formula	symmetry	theory	remark	E_mix (ref. SnSiTe3 and SnGeTe3, both P-31m) [meV per atom]
ordered SnSi0.5Ge0.5Te3	P31m, no. 157	PET-OMAD-S (machine-learned potential)	doubtful: it includes the strain energy of another functional's geometry	0.095